Computed values

Calculations on Co4Se3S5 (R3, rhombohedral) with r²SCAN yield an E_f of -0.39 eV/atom. With r²SCAN+rVV10, we obtain for Y(OH)S (P21/m, monoclinic) an E_f of -2.31 eV/atom. With r²SCAN, we obtain for Li2SiAs2 (Fdd2, orthorhombic) an E_f of -0.54 eV/atom. With rev-vdW-DF2, we obtain for BNI (Cmc21, orthorhombic) an E_f of -0.88 eV/atom. With r²SCAN, we obtain for intermetallic Mg7Ag (Fm-3m, cubic) an E_f of -0.01 eV/atom. Calculations on cesium chromium bromide (CsCr2Br7) (Fdd2, orthorhombic) with GGA-PBE yield an E_f of -0.98 eV/atom. Calculations on intermetallic CaSc5Al2 (Amm2, orthorhombic) with GGA-PBE yield an E_f of -0.17 eV/atom. With r²SCAN+D4, we obtain for (As2I4)(NH3) (P1, triclinic) an E_f of -0.23 eV/atom. Calculations on KCrPO4 (C2/c, monoclinic) with GGA-PBEsol yield an E_f of -2.05 eV/atom. With r²SCAN, we obtain for K6(CO3)2(O2) (P1) an E_f of -1.70 eV/atom. Calculations on intermetallic RhIrPt (I4mm, tetragonal) with r²SCAN yield an E_f of -0.02 eV/atom. Calculations on gallium antimonate (Cmmm, orthorhombic) with r²SCAN yield an E_f of -1.79 eV/atom. Calculations on CoOF (Pnma) with r²SCAN+U yield an E_f of -1.59 eV/atom. With HSEsol, we obtain for Cs2Hg6S7 (P42nm) an E_f of -0.48 eV/atom. Calculations on Li2MnSiO4 (Pmn21) with r²SCAN+U yield an E_f of -2.63 eV/atom. Calculations on TlGa(SeO4)2 (P321, trigonal) with r²SCAN yield an E_f of -0.97 eV/atom.